Calculated properties

With PBEsol, we obtain for a sheet of In3AlGa2Se6 (remark: doubtful: the cell and its end members may not have kept one structure) an energy of mixing from InGaSe2 and InAlSe2 as such sheets of -1.853 meV/atom.